DFT results

Formula & Space group & Case & Functional & Remark & Result \\
\hline
AlAg & P6/mmm & lattice fixed to that of AgIn & PBEsol & doubtful & D(E) averaged from about 0.2 eV below to about 0.2 eV above E$_F$ 0.386 states/eV per atom \\
Ga$_4$N$_2$PAs & P3m1 & P3m1 site ordering, fraction of unlike pairs = 10% & PBEsol & - & D(E) averaged from about 0.4 eV below to about 0.4 eV above E$_F$ 0.084 states/eV per atom; energy difference ΔE with respect to the P3m1 arrangement having 40% dissimilar-atom pairs -19.79 meV per atom \\